Simulation summary

theta-Al2O3, fluorine–nitrogen defect pair (F_O–N_O), charge -1, spin 1/2, on the O site with 3 Al at a mean 1.83 Å and the O site with 4 Al at a mean 1.93 Å, about C1 symmetry, nucleus: Al with 6 O at 1.78 to 2.04 Å, 3.23 Å from the atom with the most spin by r2SCAN on HSE06 geometries (remark: this charge is never the stable one; the isotropic part lacks core polarization) -> isotropic component of the aluminum-27 hyperfine interaction 84.0 MHz, ²⁷Al anisotropic hyperfine constant b (A∥ = a + 2b) 2.71 MHz
GaAl3P4 in P-43m, F on P's site, an ordered alloy, with the pure elements as reservoirs by rev-vdW-DF2 with HSE06 band edges (remark: not checked against measurements) -> formation energy ΔEf with the Fermi level at the center of the bandgap -1.38 eV, thermodynamically stable charge state at EF = E_VBM + Eg/2 0.00 e
V_O complex with 2 N replacing 2 neighboring O, near the a-HfO2/a-In2O3 interface, at a depth of 5.4 Å in amorphous HfO2 from interface 1 by HISS (remark: one site in one model; shallow levels aren't counted; involves a charge at which two N have bonded as N2 or its anion; the defect moves or rebonds away from this site; includes a wider rearrangement of the stack) -> equilibrium charge state for EF = E_VBM of a-In2O3 6 e, defect charge state with the Fermi level at the conduction band edge of amorphous In2O3 4 e
Hf,C-codoped wurtzite Al0.75Sc0.25N with 2.08% of the cation sites occupied by Hf and 2.08% of the anion sites by C, zero external stress, single Al35Sc12HfCN47 SQS cell, concerted ferroelectric switching via layered hexagonal geometry by DFT (PBEsol) (remark: not checked against measurements) -> polarization reversal barrier 77.9 meV per formula unit, E_reversed − E_initial (dopants fixed in place) 1.5 meV per formula unit, spontaneous polarization Ps (half the switched charge along c) 112.3 μC/cm2